DFT results

crystal	functional	remark	dielectric layer mass density [g cm⁻³]	high-frequency dielectric constant of the insulator
4H-SiC with a SiZrO<sub>4</sub> overlayer	r²SCAN	a learned potential made the glass	3.39	2.97